Computed values

cubic nickel disilicide [Fm-3m, No. 225], silver diffusion via vacancies, starting from Ag on Ni's site and a vacancy of Ni, whose lowest pair has Ag moved to Si's site by DFT-r2SCAN (remark: not checked against measurements; the host rearranges differently round the pair and the lone vacancy) -> vacancy–solute binding energy, positive for attraction 1.09 eV